DFT results

| crystal | functional | band gap at 300 K, with r2SCAN's phonons [eV] |
|---|---|---|
| orthorhombic lithium gallium sulfide | HSE06's gap, shifted by Allen-Heine-Cardona theory (r2SCAN) and a learned potential's expansion (of a structure that only it relaxed) | 3.79 |